Calculated properties

According to r²SCAN, Sn3La7N2 [Cmmm, orthorhombic] has a CIELAB lightness L* of 74, a color coordinate a* of 0.00, a b* coordinate in CIELAB colour space of 1 and a chroma in the CIE L*a*b* colour space of 1. At the r²SCAN level, AlZnMg2 [Cm, monoclinic] shows a Zn 3d electron count per atom (filled states) of 10, a band center ε_3d − EF of occupied Zn states of -7.71 eV, an Al 3p electron count per atom (filled states) of 3.2 and a band center ε_3p − EF of occupied Al states of -3.28 eV. At the r²SCAN level, Zn2GdLaSb2O2 [P4mm, tetragonal] shows a NN Gd–O separation of 2.32 Å, a NN La–O separation of 2.40 Å and a NN Zn–Sb separation of 2.71 Å. According to r²SCAN, WLa2C2 [P4_2/mnm, tetragonal] has a formation energy from the elements of -0.27 eV atom⁻¹. At the r2SCAN+U level, Sr2NiMoO6 [I4/m] shows an average spin moment per Ni atom including induced moments of 2 μB. At the r²SCAN level, NiCoTiGe [F-43m, cubic] shows an avg. Bader charge (Ti) of 1.36 e, an avg. Bader charge (Co) of -0.45 e, an avg. Bader charge (Ni) of -0.53 e and an avg. Bader charge (Ge) of -0.37 e. According to r2SCAN+rVV10, Na2SbBr5 [C2] has a Sb 5s electron count per atom (filled states) of 1.9, an occupied Sb 5s band center relative to the valence band maximum of -7.71 eV, a Sb 5p electron count per atom (filled states) of 2.2, a Br 4p electron count per atom (filled states) of 5.5 and an occupied Br 4p band center relative to the valence band maximum of -1.88 eV. According to r²SCAN, WNi5Ir4 [P-1] has a ⟨V_Bader⟩(W) of 12.3 Å3, a ⟨V_Bader⟩(Ni) of 10.1 Å3 and a ⟨V_Bader⟩(Ir) of 15.9 Å3. According to r2SCAN+rVV10, HgTlRbTe2 [P2/c, monoclinic] has an E_hull of 61 meV per atom, a cohesive energy of 2.32 eV atom⁻¹, a density of 6.51 g/cm^3 and a ΔHf (incl. SOC) of -0.526 eV atom⁻¹. According to r2SCAN+rVV10, CuRuSb6 [C2/m, monoclinic] has a NN Ru–Sb separation of 2.60 Å and a NN Cu–Sb separation of 2.64 Å. At the r²SCAN level, Cu2PdSrSi [Imm2, orthorhombic] shows a volume-normalized absorption cross section of a small nanosphere in water (400–700 nm) of 25 μm²/μm³ and a volume-normalized absorption cross section of a small nanosphere in water (700–1350 nm) of 6.6 μm²/μm³. At the r2SCAN+rVV10 level, La5CaTe8 [I-4, tetragonal] shows a NN Ca–Te separation of 3.20 Å and a NN La–Te separation of 3.25 Å. At the r2SCAN+rVV10 level, C15H11IO4 [P-1, triclinic] shows a m*_DOS (electrons) of 9.6 m0, an effective density of states in the conduction band at room temperature of 7.5e+20 cm⁻³, an energy separation to the next conduction band of 0.01 eV, a hole effective mass of 2.6 m0, a DOS effective mass m*_DOS (holes) of 3.2 m0 and a valence band effective density of states Nv at room temperature of 1.4e+20 cm⁻³. According to r²SCAN, Pu2H2TeSe [P-3m1, trigonal] has a Drude plasma energy ħΩ_p of 0.62 eV, a root mean square (RMS) electron velocity on the Fermi surface of 1.16 ×10⁵ m/s, an interconnect figure of merit ρλ of 159 ×10⁻¹⁶ Ω m², a minimum plasma frequency of 0.50 eV, an ωp,max of 0.81 eV and a ρλ along the most favorable axis of 98.1 ×10⁻¹⁶ Ω m². According to r²SCAN, Au2Ag3Sr2 [C2/m, monoclinic] has a calculated electronic band gap of 0.00 eV. At the r²SCAN level, Pt3Rh2Ta3 [Immm, orthorhombic] shows a C11 of 354 GPa, a C12 of 215 GPa, a C13 of 211 GPa, a C22 of 414 GPa, a C23 of 207 GPa and a C33 of 343 GPa. According to r²SCAN, ordered Ba0.75Sr0.25In [P4/mmm, tetragonal] has a bulk modulus of 24 GPa. At the r²SCAN level, AuCo3Zr8 [C222, orthorhombic] shows an avg. Bader charge (Zr) of 0.86 e, an avg. Bader charge (Co) of -1.62 e and an avg. Bader charge (Au) of -2.05 e. According to r²SCAN, Pd3Sr5 [I4/mcm, tetragonal] has an imaginary part of the interband dielectric function at 0.5 eV of 55, an imaginary part of the interband dielectric function at 0.75 eV of 33, an imaginary part of the interband dielectric function at 1 eV of 24, an imaginary part of the interband dielectric function at 1.25 eV of 18, an imaginary part of the interband dielectric function at 1.5 eV of 17 and an imaginary part of the interband dielectric function at 2 eV of 11. According to r²SCAN, Ir4MgLa2P3 [P-4m2, tetragonal] has a Drude plasma energy ħΩ_p of 2.95 eV, a root mean square (RMS) electron velocity on the Fermi surface of 4.18 ×10⁵ m/s, an interconnect figure of merit ρλ of 24.7 ×10⁻¹⁶ Ω m², a minimum plasma frequency of 2.74 eV, an ωp,max of 3.05 eV and a ρλ along the most favorable axis of 23.5 ×10⁻¹⁶ Ω m². According to r²SCAN, Au2HfCa [P4/mmm, tetragonal] has a spectral width of the hyperbolic regime of 0.00 eV and an average interband ε₂ between 800 and 2500 nm of 19. At the r2SCAN+rVV10 level, HgBa2SbP [P2_1/m, monoclinic] shows an avg. Bader charge (Ba) of 1.35 e, an avg. Bader charge (Hg) of -0.34 e, an avg. Bader charge (Sb) of -0.98 e and an avg. Bader charge (P) of -1.38 e. At the r²SCAN level, Al2Ag4Mg [R-3m, rhombohedral] shows a C11 of 156 GPa, a C12 of 66.4 GPa, a C13 of 55.8 GPa, a C33 of 73.7 GPa, a C44 of 17.5 GPa and a C14 of 6.1 GPa. According to r2SCAN+U, Pb2CdPuO6 [C2/m] has a principal component of the electric field gradient at the lead site of -8.40 ×10²¹ V/m², a Pb-site field-gradient asymmetry parameter of 0.68, a principal component of the electric field gradient at the cadmium site of 14.1 ×10²¹ V/m² and a Cd-site field-gradient asymmetry parameter of 0.40.